Compound & Symmetry & Theory & Result \\
\hline
Ca$_{2}$SnPbAsP & #99 & HISS & computed band gap 0.00 eV \\
LaCuAuGe2 & I-4m2 & vdW-DF3-opt1 & energy of formation -0.60 eV per atom \\